Computed values

- Sr6PdPt2 [P-31m]: DFT (r2SCAN) rigidity modulus 12.8 GPa, tensile modulus 33.4 GPa, transverse contraction ratio 0.31, density ρ 4.99 g/cm3, hydrostatic bulk modulus 28.7 GPa, universal anisotropy index A^U 0.07
- HfTaGa [Fmmm]: DFT (r2SCAN) Hf-5d N(E_F) per eV per Hf atom 0.30, Ta-5d N(E_F) per eV per Ta atom 0.46, Ga-4s N(E_F) per eV per Ga atom 0.004, Ga-4p N(E_F) per eV per Ga atom 0.079
- CuV2(P2O7)2 [P21/c]: r²SCAN+U shifted to the HSE06 gap refractive index at 589 nm for light polarized almost perpendicular to the bc plane 1.76, index of refraction along b at a wavelength of 589 nm 1.77, index of refraction at 589 nm for light polarized 7° from the c-axis 1.90
- Na2CrTi2S6 [C2/m]: DFT (r2SCAN) shortest Cr–S bond length 2.42 Å, shortest Ti–S bond length 2.43 Å, shortest Na–S bond length 2.82 Å
- RbK2P [Fm-3m]: r²SCAN+rVV10 shifted to the HSE06 gap n(0) 2.37, high-frequency dielectric constant ε_∞ 5.62, refractive index n (λ = 589 nm) 2.83, direct absorption edge (α = 1 μm⁻¹) 1.88 eV, calculated energy difference ΔE (absorption onset minus band gap) 0.07 eV, direct absorption edge (α = 10 μm⁻¹) 2.60 eV
- C13H10N2O [P21]: r²SCAN+rVV10 2p-projected electron count per N site in the occupied bands 3.7, N 2p-band center vs. VBM (occupied states) -5.51 eV
- Y7Cu3Te12 [P1]: hybrid DFT (HSE06) calculated direct gap E_g^dir 1.77 eV, calculated band gap in the presence of spin-orbit coupling 0.71 eV, calculated spin-orbit-corrected direct band-gap energy 1.72 eV
- CrSiO2 [P2/c]: r²SCAN+U maximum ρλ over the transport axes 320 ×10⁻¹⁶ Ω m²